First-principles data

We ran r2SCAN on (O2)_i in a-InGaO (In:Ga = 3:1) (charge -1, as a superoxide ion, with O bonded to In at 2.39 Å, In at 2.43 Å, and O bonded to In at 2.38 Å, In at 2.40 Å) (remark: a learned potential made the glass) and found that its bond length d(O-O) is 1.324 Å, its largest harmonic vibrational wavenumber with only the defect atoms free to move is 1163 cm⁻¹ and its average net Bader charge on that O is -0.41 e.